DFT results

rev-vdW-DF2//r2SCAN+rVV10 gives the removal of one surface atom as SiBr4(g) on initially bare Si(100), with buckled dimers (p(2×2)), after adsorbing 5.1 HBr per nm² (1.18 nm² cell) (remark: not checked against measurements; a rebuilt layer, which a real surface needn't reach; an upper bound) a ΔE_rem (minimum over sites found, any ligands supplied by the surface) of 4.09 eV.